scalar-relativistic r²SCAN run on isolated neutral C–Kr atom pair, lowest state found, referenced to the free atoms (remark: not checked against measurements) finished: interaction energy (1.5 Å apart) = 4.213 eV, interaction energy (1.6 Å apart) = 2.633 eV, interaction energy (1.8 Å apart) = 0.957 eV, interaction energy (2 Å apart) = 0.241 eV, interaction energy (2.2 Å apart) = -0.045 eV, interaction energy (2.4 Å apart) = -0.131 eV
scalar-relativistic CCSD(T) run on isolated neutral Li–Cs atom pair, lowest state found, referenced to the free atoms (remark: not checked against measurements) finished: interaction energy (0.8 Å apart) = 100.8 eV, interaction energy (0.9 Å apart) = 68.82 eV, interaction energy (1 Å apart) = 48.59 eV, interaction energy (1.1 Å apart) = 34.96 eV, interaction energy (1.2 Å apart) = 25.31 eV, interaction energy (1.3 Å apart) = 18.32 eV
scalar-relativistic LDA run on isolated neutral Kr–In atom pair, lowest state found, referenced to the free atoms (remark: not checked against measurements) finished: interaction energy (0.3 Å apart) = 10479.7 eV, interaction energy (0.35 Å apart) = 7124.6 eV, interaction energy (0.4 Å apart) = 5034.1 eV, interaction energy (0.45 Å apart) = 3545.0 eV, interaction energy (0.5 Å apart) = 2565.1 eV, interaction energy (0.6 Å apart) = 1457.5 eV
scalar-relativistic r²SCAN run on isolated neutral Mn–Rb atom pair, lowest state found, referenced to the free atoms (remark: not checked against measurements) finished: interaction energy (0.25 Å apart) = 9586.9 eV, interaction energy (0.3 Å apart) = 6335.9 eV, interaction energy (0.35 Å apart) = 4268.7 eV, interaction energy (0.4 Å apart) = 2921.4 eV, interaction energy (0.45 Å apart) = 2078.4 eV, interaction energy (0.5 Å apart) = 1528.2 eV
scalar-relativistic r²SCAN run on isolated neutral I–Cs atom pair, lowest state found, referenced to the free atoms (remark: not checked against measurements) finished: interaction energy (0.35 Å apart) = 10341.3 eV, interaction energy (0.4 Å apart) = 7216.5 eV, interaction energy (0.45 Å apart) = 5174.1 eV, interaction energy (0.5 Å apart) = 3801.5 eV, interaction energy (0.6 Å apart) = 2102.4 eV, interaction energy (0.7 Å apart) = 1272.0 eV
scalar-relativistic MP2 run on isolated neutral Be–Se atom pair, lowest state found, referenced to the free atoms (remark: not checked against measurements) finished: interaction energy (0.1 Å apart) = 9496.5 eV, interaction energy (0.125 Å apart) = 6585.7 eV, interaction energy (0.15 Å apart) = 4762.1 eV, interaction energy (0.2 Å apart) = 2710.8 eV, interaction energy (0.25 Å apart) = 1692.8 eV, interaction energy (0.3 Å apart) = 1141.0 eV
scalar-relativistic PBE0 run on isolated neutral Kr–Cd atom pair, lowest state found, referenced to the free atoms (remark: not checked against measurements) finished: interaction energy (1.3 Å apart) = 58.94 eV, interaction energy (1.4 Å apart) = 40.47 eV, interaction energy (1.5 Å apart) = 28.07 eV, interaction energy (1.6 Å apart) = 19.64 eV, interaction energy (1.8 Å apart) = 9.878 eV, interaction energy (2 Å apart) = 5.175 eV
scalar-relativistic MP2 run on isolated neutral P–Ti atom pair, lowest state found, referenced to the free atoms (remark: not checked against measurements) finished: interaction energy (0.15 Å apart) = 11368.5 eV, interaction energy (0.2 Å apart) = 6511.2 eV, interaction energy (0.25 Å apart) = 4146.7 eV, interaction energy (0.3 Å apart) = 2822.1 eV, interaction energy (0.35 Å apart) = 1925.4 eV, interaction energy (0.4 Å apart) = 1352.3 eV
scalar-relativistic LDA run on isolated neutral Sc–Co atom pair, lowest state found, referenced to the free atoms (remark: not checked against measurements) finished: interaction energy (0.2 Å apart) = 10546.5 eV, interaction energy (0.25 Å apart) = 6471.0 eV, interaction energy (0.3 Å apart) = 4140.6 eV, interaction energy (0.35 Å apart) = 2776.2 eV, interaction energy (0.4 Å apart) = 1949.3 eV, interaction energy (0.45 Å apart) = 1420.8 eV
scalar-relativistic LDA run on isolated neutral Ar–Cs atom pair, lowest state found, referenced to the free atoms (remark: not checked against measurements) finished: interaction energy (1.2 Å apart) = 92.44 eV, interaction energy (1.3 Å apart) = 65.49 eV, interaction energy (1.4 Å apart) = 47.35 eV, interaction energy (1.5 Å apart) = 34.34 eV, interaction energy (1.6 Å apart) = 25.10 eV, interaction energy (1.8 Å apart) = 13.41 eV
scalar-relativistic LDA run on isolated neutral V–Y atom pair, lowest state found, referenced to the free atoms (remark: not checked against measurements) finished: interaction energy (1.2 Å apart) = 41.86 eV, interaction energy (1.3 Å apart) = 24.60 eV, interaction energy (1.4 Å apart) = 13.58 eV, interaction energy (1.5 Å apart) = 6.641 eV, interaction energy (1.6 Å apart) = 2.411 eV, interaction energy (1.8 Å apart) = -1.256 eV
scalar-relativistic LDA run on isolated neutral S–Cu atom pair, lowest state found, referenced to the free atoms (remark: not checked against measurements) finished: interaction energy (1.1 Å apart) = 33.58 eV, interaction energy (1.2 Å apart) = 19.78 eV, interaction energy (1.3 Å apart) = 10.76 eV, interaction energy (1.4 Å apart) = 4.846 eV, interaction energy (1.5 Å apart) = 1.031 eV, interaction energy (1.6 Å apart) = -1.349 eV
scalar-relativistic ωB97M-V run on isolated neutral Tl–Pb atom pair, lowest state found, referenced to the free atoms (remark: not checked against measurements; lacks spin-orbit coupling, which matters here) finished: interaction energy (2 Å apart) = 5.227 eV, interaction energy (2.2 Å apart) = 1.528 eV, interaction energy (2.4 Å apart) = -0.418 eV, interaction energy (2.6 Å apart) = -1.266 eV
scalar-relativistic ωB97M-V run on isolated neutral Ti–Tl atom pair, lowest state found, referenced to the free atoms (remark: not checked against measurements; lacks spin-orbit coupling, which matters here) finished: interaction energy (1.6 Å apart) = 17.78 eV, interaction energy (1.8 Å apart) = 8.217 eV, interaction energy (2 Å apart) = 3.414 eV, interaction energy (2.2 Å apart) = 1.109 eV, interaction energy (2.4 Å apart) = 0.027 eV
scalar-relativistic PBE0 run on an isolated pair of neutral Cl and K atoms, lowest electronic state found, relative to the separate atoms (remark: not checked against measurements) finished: interaction energy (1 Å apart) = 86.79 eV, interaction energy (1.1 Å apart) = 56.98 eV, interaction energy (1.2 Å apart) = 38.89 eV, interaction energy (1.3 Å apart) = 27.81 eV, interaction energy (1.4 Å apart) = 19.82 eV, interaction energy (1.5 Å apart) = 13.53 eV
scalar-relativistic MP2 run on isolated neutral Ga–Pt atom pair, lowest state found, referenced to the free atoms (remark: not checked against measurements) finished: interaction energy (0.9 Å apart) = 298.3 eV
scalar-relativistic Hartree-Fock run on isolated neutral Ca–Zn atom pair, lowest state found, referenced to the free atoms (remark: not checked against measurements) finished: interaction energy (1.1 Å apart) = 61.75 eV, interaction energy (1.2 Å apart) = 42.59 eV, interaction energy (1.3 Å apart) = 29.93 eV, interaction energy (1.4 Å apart) = 21.57 eV, interaction energy (1.5 Å apart) = 16.01 eV, interaction energy (1.6 Å apart) = 12.23 eV
scalar-relativistic r²SCAN run on isolated neutral Y–Tc atom pair, lowest state found, referenced to the free atoms (remark: not checked against measurements) finished: interaction energy (0.3 Å apart) = 10147.4 eV, interaction energy (0.35 Å apart) = 6852.8 eV, interaction energy (0.4 Å apart) = 4878.9 eV, interaction energy (0.45 Å apart) = 3440.4 eV, interaction energy (0.5 Å apart) = 2462.4 eV, interaction energy (0.6 Å apart) = 1369.9 eV
scalar-relativistic ωB97M-V run on isolated neutral Sr–Tc atom pair, lowest state found, referenced to the free atoms (remark: not checked against measurements) finished: interaction energy (2.2 Å apart) = 0.284 eV, interaction energy (2.4 Å apart) = -0.125 eV
scalar-relativistic LDA run on isolated neutral Rb–Tl atom pair, lowest state found, referenced to the free atoms (remark: not checked against measurements; lacks spin-orbit coupling, which matters here) finished: interaction energy (1.1 Å apart) = 172.1 eV, interaction energy (1.2 Å apart) = 114.2 eV, interaction energy (1.3 Å apart) = 77.15 eV, interaction energy (1.4 Å apart) = 52.82 eV, interaction energy (1.5 Å apart) = 36.52 eV, interaction energy (1.6 Å apart) = 25.45 eV
scalar-relativistic ωB97M-V run on isolated neutral Ca–Bi atom pair, lowest state found, referenced to the free atoms (remark: not checked against measurements) finished: interaction energy (0.3 Å apart) = 9458.1 eV, interaction energy (0.35 Å apart) = 6369.1 eV, interaction energy (0.4 Å apart) = 4397.4 eV, interaction energy (0.45 Å apart) = 3123.3 eV, interaction energy (0.5 Å apart) = 2287.0 eV, interaction energy (0.6 Å apart) = 1303.8 eV
scalar-relativistic ωB97M-V run on an isolated pair of neutral Co and Hg atoms, lowest electronic state found, relative to the separate atoms (remark: not checked against measurements) finished: interaction energy (0.35 Å apart) = 7681.0 eV, interaction energy (0.4 Å apart) = 5223.0 eV, interaction energy (0.45 Å apart) = 3680.3 eV, interaction energy (0.5 Å apart) = 2658.1 eV, interaction energy (0.6 Å apart) = 1419.5 eV, interaction energy (0.7 Å apart) = 782.0 eV
scalar-relativistic MP2 run on isolated neutral S–Cs atom pair, lowest state found, referenced to the free atoms (remark: not checked against measurements) finished: interaction energy (0.4 Å apart) = 2880.0 eV, interaction energy (0.45 Å apart) = 2097.2 eV, interaction energy (0.5 Å apart) = 1576.9 eV, interaction energy (0.6 Å apart) = 935.9 eV, interaction energy (0.7 Å apart) = 567.3 eV, interaction energy (0.8 Å apart) = 364.6 eV
scalar-relativistic PBE0 run on pair of neutral Ni atoms in vacuum, lowest state found, referenced to the free atoms (remark: not checked against measurements) finished: interaction energy (0.25 Å apart) = 8297.4 eV, interaction energy (0.3 Å apart) = 5366.1 eV, interaction energy (0.35 Å apart) = 3665.5 eV, interaction energy (0.4 Å apart) = 2521.8 eV, interaction energy (0.45 Å apart) = 1720.2 eV, interaction energy (0.5 Å apart) = 1198.6 eV
scalar-relativistic MP2 run on isolated neutral Y–Te atom pair, lowest state found, referenced to the free atoms (remark: not checked against measurements) finished: interaction energy (1.6 Å apart) = 25.81 eV, interaction energy (1.8 Å apart) = 10.32 eV, interaction energy (2 Å apart) = 2.015 eV, interaction energy (2.2 Å apart) = -1.994 eV, interaction energy (2.4 Å apart) = -3.675 eV
scalar-relativistic r²SCAN run on isolated neutral Fe–Rb atom pair, lowest state found, referenced to the free atoms (remark: not checked against measurements) finished: interaction energy (0.25 Å apart) = 9895.2 eV, interaction energy (0.3 Å apart) = 6555.2 eV, interaction energy (0.35 Å apart) = 4367.6 eV, interaction energy (0.4 Å apart) = 2996.1 eV, interaction energy (0.45 Å apart) = 2139.7 eV, interaction energy (0.5 Å apart) = 1572.3 eV
scalar-relativistic Hartree-Fock run on isolated neutral C–Ne atom pair, lowest state found, referenced to the free atoms (remark: not checked against measurements) finished: interaction energy (0.3 Å apart) = 670.6 eV, interaction energy (0.35 Å apart) = 478.7 eV, interaction energy (0.4 Å apart) = 342.8 eV, interaction energy (0.45 Å apart) = 246.6 eV, interaction energy (0.5 Å apart) = 178.7 eV, interaction energy (0.6 Å apart) = 96.83 eV
scalar-relativistic ωB97M-V run on isolated neutral O–Tc atom pair, lowest state found, referenced to the free atoms (remark: not checked against measurements) finished: interaction energy (0.15 Å apart) = 11253.0 eV, interaction energy (0.2 Å apart) = 6601.7 eV, interaction energy (0.25 Å apart) = 4136.5 eV, interaction energy (0.3 Å apart) = 2697.9 eV, interaction energy (0.35 Å apart) = 1830.7 eV, interaction energy (0.4 Å apart) = 1290.0 eV
scalar-relativistic CCSD(T) run on isolated neutral Li–Re atom pair, lowest state found, referenced to the free atoms (remark: not checked against measurements; lacks spin-orbit coupling, which matters here) finished: interaction energy (1.3 Å apart) = 8.406 eV, interaction energy (1.4 Å apart) = 6.105 eV, interaction energy (1.5 Å apart) = 4.660 eV, interaction energy (1.6 Å apart) = 3.256 eV, interaction energy (1.8 Å apart) = 1.395 eV, interaction energy (2 Å apart) = 0.413 eV
scalar-relativistic CCSD(T) run on isolated neutral Fe–Tl atom pair, lowest state found, referenced to the free atoms (remark: not checked against measurements; lacks spin-orbit coupling, which matters here) finished: interaction energy (1 Å apart) = 184.0 eV, interaction energy (1.1 Å apart) = 120.1 eV, interaction energy (1.2 Å apart) = 79.81 eV, interaction energy (1.3 Å apart) = 53.76 eV, interaction energy (2 Å apart) = 2.054 eV, interaction energy (2.2 Å apart) = 0.269 eV
scalar-relativistic r²SCAN run on an isolated pair of neutral Cu and Rh atoms, lowest electronic state found, relative to the separate atoms (remark: not checked against measurements) finished: interaction energy (0.7 Å apart) = 576.1 eV, interaction energy (0.8 Å apart) = 335.2 eV, interaction energy (0.9 Å apart) = 203.4 eV, interaction energy (1 Å apart) = 125.5 eV, interaction energy (1.1 Å apart) = 77.38 eV, interaction energy (1.2 Å apart) = 47.41 eV
scalar-relativistic Hartree-Fock run on an isolated pair of neutral Ni and Ru atoms, lowest electronic state found, relative to the separate atoms (remark: not checked against measurements) finished: interaction energy (0.3 Å apart) = 7892.8 eV, interaction energy (0.35 Å apart) = 5304.8 eV, interaction energy (0.4 Å apart) = 3675.4 eV, interaction energy (0.45 Å apart) = 2622.8 eV, interaction energy (0.5 Å apart) = 1927.4 eV, interaction energy (0.6 Å apart) = 1025.0 eV